r2SCAN predicts that Zn substituting for Cu at the (211) twin boundary in θ-CuAl2 (substituting on the most open Cu site, one solute atom per 0.74 nm²) (remark: not checked against measurements) has a segregation energy relative to a substitutional site in bulk CuAl2 (negative = favorable segregation) of 0.00 eV.
ωB97M-V with measured sublimation enthalpies gives the reaction 1/2 [Cu(Me-amd)]2(g) → Cu(s) + 1/2 HMe-amd(g) + 1/2 CH3CHNCH3(g) + 1/2 HCN(g) (HMe-amd: N,N'-dimethylacetamidine, Me-amd: N,N'-dimethylacetamidinate) (remark: this method missed its lab check) a ΔH(298 K) of reaction of 0.21 eV.